compound	system	method	remark	result
clean Cu(111)	Cl atom (bonded to Ta) of intact adsorbed TaCl5, areal coverage of 1.14 per square nanometer	r2SCAN on r2SCAN+rVV10 geometries	a charge-transfer final state, so the main line may lie higher	Cl Bader charge (core-hole state, incl. hole charge) 0.02 e; core-hole-induced increase in the adsorbate's Bader electron count (overestimates CT) 0.95
hydroxylated monoclinic HfO2(-111), with 2.3 terminal OH and 2.3 bridging OH per nm²	Cl atom (in Cl4Ta; bonded to Ta, and to Hf of the surface; Cl-Ta 2.49 Å, Cl-surface Hf 2.59 Å) of the adsorbed product of the step O-H* + TaCl5 → O-TaCl4* + HCl, coverage 0.76 per nm²	r2SCAN on r2SCAN+rVV10 geometries	the product may have lower forms	initial-state Bader charge of Cl (no core hole) -0.61 e; Cl Bader charge (core-hole state, incl. hole charge) 0.04 e; core-hole-induced increase in the adsorbate's Bader electron count (overestimates CT) 0.22